Calculated properties

The etch step (*O)2SiCl2 + HCl(g) + H2O(g) → (*O)SiCl3 + *OH + H2O(g) (HCl breaking the Si-O back bond, with H2O as the proton's relay; once the site has reacted with 1 HCl) on α-cristobalite SiO$_{2}$(101) with a surface Cl concentration of 4.9 × 10¹⁴ atoms/cm² (lateral cell size: 1.63 nm²) was studied in r²SCAN+rVV10, where its highest occupied level of the slab (before the step, relative to vacuum) equals -8.29 eV, its lowest unoccupied level of the slab (before the step, relative to vacuum) equals -1.85 eV and its change in the cell's outward dipole (at the transition state, from the surface before the step) equals 0.15 e Å.
The reaction O-H* + AsCl3 → O-AsCl2* + HCl (first ligand exchange) on hydroxylated α-Al2O3(0001), with 15.3 bridging OH per nm² (1.37 nm² cell) was studied in r²SCAN+rVV10, where its highest occupied level of the slab (before the step, relative to vacuum) equals -5.57 eV, its lowest unoccupied level of the slab (before the step, relative to vacuum) equals -0.60 eV, its highest occupied level of the slab (after the step, with any gaseous product gone, relative to vacuum) equals -6.55 eV and its lowest unoccupied level of the slab (after the step, with any gaseous product gone, relative to vacuum) equals -1.97 eV.
Within r²SCAN+rVV10, the etch step (*Ge)(*GeH)2Ge(OCH3) + HF(g) → (*Ge)(*GeH)GeF(OCH3) + *GeH2 (HF breaking the Ge-Ge chain bond) on Ge(110), with one H on each top Ge atom (1.36 nm² cell) (remark: its k-points omit Γ, so the gap may be too wide) is found to have a highest occupied level of the slab (before the step, relative to vacuum) of -4.85 eV and a lowest unoccupied level of the slab (before the step, relative to vacuum) of -2.71 eV.
Within r²SCAN+rVV10, the etch step (*Si)GeH2(OH) + H(g) → *Si• + GeH3(OH)(g) (H• breaking the last Ge-Si back bond, from the Ge side) on Si(111) with a single hydrogen atom chemisorbed on each first-layer silicon atom (lateral cell size: 1.15 nm²) (remark: its k-points omit Γ, so the gap may be too wide) is found to have a highest occupied level of the slab (before the step, relative to vacuum) of -5.33 eV, a lowest unoccupied level of the slab (before the step, relative to vacuum) of -3.90 eV and a highest occupied level of the slab (after the step, with any gaseous product gone, relative to vacuum) of -5.06 eV.